Relaxed structures from a DFT study of interstitial Mg at the perfect screw dislocation in BN (F-43m)

They can include metastable forms and reference structures, such as a clean host or a free molecule. Learned potentials proposed many of the starting structures, and made any amorphous part.

The defect in the perfect supercell (B288MgN288, charge -3, net moment 1 μB), relaxed in r2SCAN:
577
Lattice="13.2641 -12.5055 0 13.2641 12.5055 0 0 0 10.2107" pbc="T T T"
N 13.245 -10.94 0.001
B 14.716 -10.424 0.001
N 14.701 -8.863 0.001
N 10.304 -8.844 0.002
B 11.775 -8.332 0.001
B 16.178 -8.349 0.001
N 7.366 -6.758 0
N 11.772 -6.769 0.001
N 16.155 -6.782 0.006
B 13.245 -6.254 0.001
B 17.623 -6.264 0.009
B 8.836 -6.24 0
N 8.837 -4.679 -0.001
N 13.244 -4.691 0.002
N 17.596 -4.686 0.031
B 10.31 -4.161 -0.001
B 14.718 -4.173 0.004
B 19.073 -4.169 0.004
N 14.728 -2.608 0.002
N 19.135 -2.578 0.006
N 23.577 -2.578 0.013
B 16.206 -2.085 0.003
B 20.622 -2.013 0.009
N 2.931 -0.525 -0.001
N 16.21 -0.517 0.001
N 25.047 -0.509 0.003
N 20.608 -0.448 0.028
B 17.684 0.008 0.003
B 22.098 0.031 0.007
B 26.513 0.001 0.002
N 4.384 1.543 -0.001
N 17.686 1.576 0.002
N 22.099 1.593 0.005
B 19.156 2.104 0.003
B 23.571 2.099 0.002
N 5.742 3.614 -0.001
N 19.159 3.667 0.001
B 20.629 4.185 0.001
N 7.059 5.84 0.035
N 14.734 9.901 -0.001
B 11.773 10.424 0.004
B 10.281 8.327 0.051
N 8.851 7.98 0.235
B 5.137 4.155 1.242
B 12.511 -10.419 1.278
N 12.505 -8.855 1.279
N 16.89 -8.864 1.291
B 9.57 -8.325 1.278
B 13.978 -8.34 1.279
N 9.569 -6.763 1.277
N 13.97 -6.776 1.281
N 18.323 -6.77 1.313
B 15.443 -6.258 1.284
B 6.631 -6.237 1.276
B 11.041 -6.247 1.277
B 19.772 -6.229 1.307
N 6.631 -4.676 1.275
N 11.042 -4.686 1.276
N 15.435 -4.691 1.289
N 19.829 -4.644 1.313
B 8.101 -4.154 1.275
B 12.517 -4.17 1.277
B 16.908 -4.172 1.292
N 3.683 -2.597 1.275
N 8.104 -2.595 1.274
N 12.523 -2.611 1.276
N 16.93 -2.598 1.285
N 21.338 -2.524 1.325
B 5.155 -2.067 1.274
B 9.578 -2.075 1.273
B 13.999 -2.089 1.277
B 18.414 -2.074 1.283
B 22.828 -2.069 1.287
N 0.726 -0.52 1.278
N 5.153 -0.512 1.275
N 9.584 -0.521 1.272
N 14.006 -0.527 1.275
N 18.412 -0.501 1.285
N 22.835 -0.495 1.284
B 2.197 0.003 1.276
B 6.63 0.029 1.27
B 11.064 -0.01 1.275
B 15.479 -0.001 1.276
B 19.884 0.036 1.291
B 24.305 0.007 1.279
N 11.081 1.532 1.277
N 2.186 1.559 1.279
N 6.63 1.58 1.271
N 15.485 1.563 1.275
N 19.886 1.597 1.287
N 24.305 1.574 1.279
B 3.664 2.088 1.272
B 8.109 2.119 1.261
B 12.547 2.071 1.274
B 16.953 2.091 1.277
B 21.362 2.104 1.282
N 12.571 3.628 1.277
N 8.165 3.657 1.301
N 16.959 3.656 1.275
N 21.363 3.667 1.279
B 9.656 4.129 1.288
B 14.025 4.163 1.275
B 18.425 4.183 1.276
N 14.038 5.727 1.276
N 18.428 5.746 1.275
B 11.135 6.229 1.299
B 15.491 6.256 1.274
N 11.094 7.806 1.296
N 15.486 7.821 1.274
B 12.537 8.33 1.28
B 16.95 8.348 1.274
N 12.528 9.902 1.279
B 13.992 10.422 1.276
B 21.347 -4.085 1.358
N 9.778 5.636 1.365
B 7.367 -2.067 2.549
N 7.369 -0.512 2.549
B 4.418 0.015 2.549
B 8.846 0.011 2.546
N 13.284 1.549 2.55
N 8.856 1.56 2.547
B 5.898 2.104 2.541
N 5.891 3.651 2.544
B 7.382 4.177 2.523
N 7.367 5.737 2.535
B 8.875 6.243 2.514
N 13.246 -10.941 2.555
B 14.721 -10.421 2.554
N 14.706 -8.86 2.56
N 10.303 -8.848 2.555
B 11.775 -8.334 2.555
B 16.185 -8.341 2.555
N 7.366 -6.758 2.553
N 11.771 -6.771 2.555
N 16.165 -6.775 2.569
B 13.245 -6.254 2.556
B 17.64 -6.257 2.568
B 8.835 -6.24 2.553
N 8.836 -4.679 2.551
N 13.244 -4.692 2.556
N 17.646 -4.681 2.572
B 5.895 -4.152 2.551
B 10.309 -4.162 2.552
B 14.719 -4.172 2.559
B 19.129 -4.152 2.568
N 5.894 -2.593 2.551
N 10.314 -2.604 2.55
N 14.728 -2.607 2.556
N 19.137 -2.579 2.573
N 23.578 -2.601 2.559
B 2.944 -2.075 2.551
B 11.791 -2.089 2.551
B 16.206 -2.084 2.558
B 20.616 -2.047 2.577
N 2.941 -0.515 2.552
N 11.8 -0.536 2.55
N 16.209 -0.517 2.556
N 20.617 -0.483 2.574
N 25.045 -0.517 2.555
B 13.272 -0.009 2.55
B 17.683 0.007 2.558
B 22.096 0.014 2.561
B 26.515 0 2.554
N 4.412 1.569 2.55
N 17.686 1.575 2.556
N 22.097 1.582 2.558
B 10.344 2.06 2.557
B 14.751 2.08 2.55
B 19.155 2.103 2.558
B 23.569 2.092 2.555
N 10.384 3.588 2.576
N 14.764 3.643 2.55
N 19.159 3.667 2.555
B 11.832 4.145 2.558
B 16.225 4.173 2.551
B 20.628 4.184 2.554
N 11.868 5.715 2.57
N 16.232 5.738 2.55
B 13.303 6.245 2.559
B 17.693 6.266 2.551
N 8.842 7.824 2.591
N 13.292 7.815 2.554
N 17.692 7.828 2.55
B 10.319 8.326 2.555
B 14.747 8.341 2.551
N 14.74 9.905 2.552
B 11.782 10.418 2.553
B 12.512 -10.421 3.831
N 12.507 -8.856 3.832
N 16.934 -8.857 3.829
B 9.569 -8.328 3.83
B 13.982 -8.338 3.832
N 9.568 -6.764 3.829
N 13.974 -6.775 3.834
N 18.409 -6.774 3.833
B 15.451 -6.256 3.836
B 6.631 -6.237 3.828
B 11.039 -6.248 3.829
N 6.631 -4.676 3.828
N 11.04 -4.687 3.828
N 15.449 -4.689 3.836
N 19.884 -4.686 3.839
B 8.101 -4.155 3.827
B 12.514 -4.171 3.829
B 16.933 -4.17 3.838
B 21.375 -4.182 3.835
N 3.686 -2.596 3.828
N 8.104 -2.597 3.826
N 12.523 -2.612 3.828
N 16.935 -2.599 3.838
N 21.362 -2.593 3.845
B 5.157 -2.069 3.827
B 9.579 -2.078 3.826
B 13.999 -2.089 3.829
B 18.415 -2.078 3.842
B 22.836 -2.088 3.836
N 0.729 -0.518 3.829
N 5.156 -0.512 3.827
N 9.585 -0.525 3.825
N 14.006 -0.528 3.827
N 18.414 -0.506 3.839
N 22.835 -0.512 3.835
B 2.203 0.006 3.828
B 6.633 0.016 3.825
B 11.065 -0.014 3.826
B 15.479 -0.002 3.829
B 19.889 0.017 3.841
B 24.306 0 3.832
N 11.08 1.53 3.827
N 2.198 1.565 3.829
N 6.634 1.568 3.825
N 15.486 1.562 3.827
N 19.889 1.585 3.836
N 24.304 1.569 3.832
B 3.68 2.092 3.826
B 8.117 2.091 3.818
B 12.549 2.067 3.825
B 16.954 2.09 3.829
B 21.362 2.097 3.833
N 8.121 3.644 3.82
N 12.571 3.626 3.827
N 16.961 3.656 3.827
N 21.362 3.663 3.831
B 9.61 4.145 3.812
B 5.161 4.171 3.819
B 14.03 4.16 3.826
B 18.426 4.184 3.829
N 9.608 5.71 3.811
N 14.044 5.726 3.828
N 18.43 5.747 3.827
B 11.083 6.235 3.817
B 6.641 6.251 3.824
B 15.497 6.256 3.827
N 11.077 7.807 3.824
N 15.494 7.821 3.826
B 12.54 8.33 3.824
B 16.954 8.349 3.827
N 12.53 9.9 3.829
B 13.997 10.423 3.828
N 13.25 -10.94 5.106
B 14.727 -10.419 5.105
N 14.719 -8.859 5.105
N 10.302 -8.85 5.106
B 11.773 -8.335 5.106
B 16.204 -8.338 5.106
N 7.366 -6.759 5.105
N 11.77 -6.771 5.105
N 16.191 -6.776 5.107
B 13.243 -6.254 5.105
B 17.681 -6.257 5.111
B 8.835 -6.241 5.105
N 8.836 -4.68 5.104
N 13.242 -4.691 5.104
N 17.667 -4.689 5.11
B 5.895 -4.153 5.104
B 10.308 -4.163 5.104
B 14.717 -4.172 5.105
B 19.159 -4.177 5.119
N 5.895 -2.594 5.104
N 10.314 -2.606 5.103
N 14.727 -2.607 5.106
N 19.151 -2.6 5.117
N 23.582 -2.608 5.107
B 2.945 -2.075 5.104
B 7.367 -2.07 5.103
B 11.791 -2.091 5.103
B 16.205 -2.083 5.109
B 20.632 -2.087 5.123
N 2.942 -0.515 5.104
N 7.37 -0.516 5.102
N 11.801 -0.541 5.1
N 16.209 -0.517 5.106
N 20.624 -0.505 5.113
N 25.046 -0.519 5.107
B 4.419 0.012 5.104
B 8.848 0.005 5.1
B 13.274 -0.012 5.101
B 17.682 0.007 5.109
B 22.098 0.004 5.111
B 26.518 0 5.106
N 13.287 1.546 5.099
N 4.416 1.567 5.104
N 8.856 1.555 5.097
N 17.686 1.576 5.106
N 22.097 1.576 5.108
B 5.899 2.094 5.103
B 10.338 2.063 5.091
B 14.754 2.079 5.101
B 19.155 2.104 5.106
B 23.568 2.089 5.107
N 5.895 3.648 5.103
N 10.352 3.612 5.082
N 14.768 3.642 5.099
N 19.159 3.667 5.104
B 11.821 4.148 5.089
B 7.385 4.166 5.1
B 16.229 4.173 5.102
B 20.628 4.184 5.105
N 7.379 5.725 5.102
N 11.832 5.711 5.086
N 16.236 5.738 5.101
B 8.87 6.224 5.086
B 13.294 6.245 5.093
B 17.695 6.266 5.103
N 8.855 7.804 5.067
N 13.295 7.812 5.094
N 17.692 7.828 5.104
B 10.333 8.32 5.095
B 14.75 8.339 5.099
N 14.741 9.904 5.104
B 11.785 10.416 5.107
N 9.628 5.668 6.331
N 11.118 7.802 6.348
B 12.512 -10.421 6.382
N 12.506 -8.856 6.38
N 16.932 -8.86 6.381
B 9.569 -8.326 6.381
B 13.98 -8.339 6.38
N 9.568 -6.763 6.381
N 13.971 -6.776 6.378
N 18.406 -6.778 6.385
B 15.447 -6.258 6.378
B 6.631 -6.237 6.381
B 11.04 -6.247 6.381
N 6.631 -4.676 6.381
N 11.041 -4.687 6.381
N 15.437 -4.691 6.372
N 19.891 -4.698 6.393
B 8.101 -4.155 6.381
B 12.516 -4.17 6.38
B 16.912 -4.174 6.374
B 21.415 -4.214 6.355
N 3.684 -2.596 6.38
N 8.103 -2.597 6.38
N 12.523 -2.612 6.38
N 16.932 -2.6 6.381
N 21.372 -2.602 6.396
B 5.156 -2.07 6.381
B 9.578 -2.079 6.379
B 13.999 -2.09 6.381
B 18.418 -2.08 6.39
B 22.839 -2.093 6.393
N 0.73 -0.518 6.381
N 5.155 -0.513 6.38
N 9.585 -0.527 6.376
N 14.006 -0.529 6.38
N 18.413 -0.505 6.382
N 22.836 -0.511 6.385
B 2.203 0.005 6.381
B 6.633 0.015 6.38
B 11.066 -0.017 6.37
B 15.479 -0.002 6.382
B 19.886 0.029 6.379
B 24.306 0 6.385
N 11.082 1.524 6.36
N 2.197 1.564 6.381
N 6.633 1.565 6.378
N 15.486 1.562 6.379
N 19.887 1.593 6.377
N 24.305 1.57 6.382
B 3.679 2.09 6.383
B 8.116 2.088 6.378
B 12.55 2.066 6.368
B 16.954 2.09 6.381
B 21.362 2.101 6.381
N 8.122 3.636 6.368
N 12.572 3.624 6.359
N 16.961 3.656 6.38
N 21.363 3.665 6.381
B 9.618 4.129 6.351
B 5.16 4.169 6.392
B 14.03 4.161 6.368
B 18.426 4.183 6.381
N 14.045 5.727 6.364
N 18.429 5.746 6.38
B 6.643 6.242 6.4
B 11.095 6.226 6.355
B 15.496 6.256 6.373
N 15.488 7.821 6.378
B 12.551 8.327 6.367
B 16.951 8.348 6.38
N 12.531 9.9 6.38
B 13.995 10.423 6.381
N 8.999 7.705 7.445
N 16.158 -6.782 7.646
N 17.599 -4.69 7.628
N 20.61 -0.455 7.638
N 13.284 1.549 7.649
N 8.856 1.553 7.647
B 10.347 2.046 7.627
N 10.393 3.561 7.591
N 14.763 3.643 7.649
B 11.836 4.14 7.625
N 11.884 5.712 7.609
B 8.915 6.21 7.646
B 13.307 6.245 7.633
B 10.344 8.295 7.619
N 13.246 -10.941 7.657
B 14.719 -10.423 7.657
N 14.703 -8.863 7.652
N 10.304 -8.845 7.657
B 11.775 -8.332 7.657
B 16.18 -8.347 7.658
N 7.366 -6.758 7.658
N 11.772 -6.769 7.657
B 13.245 -6.254 7.656
B 17.629 -6.269 7.652
B 8.836 -6.24 7.658
N 8.836 -4.679 7.657
N 13.244 -4.692 7.657
B 5.894 -4.153 7.657
B 10.309 -4.162 7.657
B 14.718 -4.173 7.656
B 19.075 -4.179 7.669
N 5.893 -2.594 7.657
N 10.314 -2.604 7.656
N 14.728 -2.608 7.658
N 19.138 -2.585 7.663
N 23.576 -2.604 7.66
B 2.942 -2.076 7.658
B 7.366 -2.068 7.657
B 11.791 -2.089 7.655
B 16.206 -2.086 7.66
B 20.628 -2.018 7.674
N 2.939 -0.517 7.657
N 7.368 -0.514 7.656
N 11.8 -0.537 7.652
N 16.21 -0.518 7.659
N 25.046 -0.515 7.659
B 4.416 0.013 7.659
B 8.846 0.009 7.654
B 13.272 -0.009 7.654
B 17.685 0.007 7.66
B 22.1 0.026 7.66
B 26.514 -0.001 7.658
N 4.409 1.565 7.657
N 17.687 1.575 7.658
N 22.099 1.59 7.657
B 5.896 2.101 7.665
B 14.751 2.081 7.653
B 19.156 2.103 7.657
B 23.571 2.097 7.659
N 5.886 3.644 7.662
N 19.159 3.666 7.657
B 7.38 4.174 7.673
B 16.225 4.174 7.654
B 20.629 4.185 7.658
N 7.367 5.722 7.673
N 16.231 5.738 7.653
B 17.692 6.265 7.656
N 13.283 7.813 7.652
N 17.69 7.827 7.657
B 14.74 8.34 7.657
N 14.737 9.903 7.657
B 11.775 10.414 7.662
Mg 21.307 -4.139 8.835
N 9.839 5.569 8.768
B 12.514 -10.414 8.935
N 12.507 -8.852 8.934
N 16.882 -8.876 8.921
B 9.57 -8.324 8.935
B 13.978 -8.339 8.934
N 9.569 -6.762 8.934
N 13.97 -6.776 8.934
N 18.301 -6.809 8.915
B 15.443 -6.26 8.934
B 6.631 -6.237 8.934
B 11.042 -6.247 8.934
B 19.74 -6.241 8.946
N 6.631 -4.676 8.933
N 11.042 -4.686 8.934
N 15.437 -4.692 8.935
N 19.579 -4.737 8.932
B 8.101 -4.154 8.934
B 12.517 -4.17 8.934
B 16.91 -4.174 8.937
N 3.682 -2.597 8.933
N 8.103 -2.596 8.933
N 12.523 -2.611 8.933
N 16.93 -2.601 8.937
N 21.354 -2.319 8.946
B 5.155 -2.067 8.933
B 9.578 -2.075 8.932
B 13.999 -2.089 8.934
B 18.414 -2.077 8.94
B 22.825 -2.031 8.945
N 0.723 -0.523 8.934
N 5.152 -0.513 8.933
N 9.584 -0.522 8.931
N 14.006 -0.527 8.932
N 18.414 -0.501 8.937
N 22.86 -0.46 8.938
B 2.194 0 8.934
B 6.628 0.028 8.935
B 11.064 -0.011 8.927
B 15.479 -0.002 8.934
B 19.887 0.033 8.939
B 24.313 0.022 8.937
N 11.081 1.529 8.918
N 2.182 1.555 8.932
N 6.628 1.577 8.933
N 15.485 1.563 8.932
N 19.888 1.595 8.936
N 24.312 1.585 8.935
B 3.659 2.083 8.937
B 8.107 2.114 8.934
B 12.546 2.07 8.923
B 16.953 2.091 8.934
B 21.363 2.104 8.936
N 8.166 3.644 8.886
N 12.571 3.628 8.916
N 16.959 3.656 8.932
N 21.363 3.667 8.935
B 9.68 4.094 8.867
B 14.025 4.163 8.924
B 18.425 4.183 8.934
N 14.038 5.727 8.924
N 18.428 5.746 8.933
B 11.15 6.21 8.884
B 15.49 6.256 8.93
N 11.053 7.79 8.935
N 15.485 7.821 8.932
B 12.514 8.325 8.938
B 16.949 8.348 8.933
N 12.519 9.897 8.936
B 13.987 10.418 8.935
B 5.122 4.143 8.969
B 9.228 5.565 10.141
B 8.29 6.692 10.097
B 5.894 -4.152 10.209
N 5.894 -2.593 10.209
N 10.314 -2.603 10.209
B 2.938 -2.078 10.209
B 7.366 -2.065 10.209
B 11.791 -2.087 10.209
N 7.368 -0.509 10.208
N 11.799 -0.534 10.207
B 4.405 0.011 10.209
B 8.844 0.017 10.206
B 13.271 -0.007 10.208
N 8.856 1.566 10.204
N 13.282 1.552 10.206
B 5.869 2.145 10.209
B 10.355 2.057 10.203
B 14.749 2.082 10.207
N 10.415 3.567 10.197
N 14.761 3.644 10.206
B 11.838 4.137 10.201
B 16.223 4.174 10.208
B 7.945 4.507 10.197
N 11.863 5.708 10.203
N 16.229 5.738 10.208
B 13.295 6.242 10.205
B 17.691 6.265 10.209
N 13.279 7.812 10.209
N 17.69 7.827 10.209
B 14.737 8.338 10.208
